{"compound": "MnRhBe2", "space_group": "Fm-3m", "method": "r2SCAN", "median-to-maximum ratio of the plasma frequencies along the three principal axes": 1, "solar absorptivity of a planar surface [%]": 41, "daylight transmittance at a film thickness of 10 nm [%]": 25, "plasmonic quality factor −ε1/ε2 at 633 nm": 0.04, "optical reflectance for 633 nm light [%]": 53, "polarised reflectance contrast ΔR at 633 nm [points]": 0}